{"compound": "Al6BAs7", "space_group": "R3m", "method": "HSE06", "effective mass of electrons [m0]": 0.14}
{"compound": "Ba5SrB2P2O6", "space_group": "P-6m2", "method": "r²SCAN", "orientationally averaged electronic relative permittivity εr,∞": 4.608, "zero-frequency electronic refractive index (directional average)": 2.147, "ne − no": -0.053}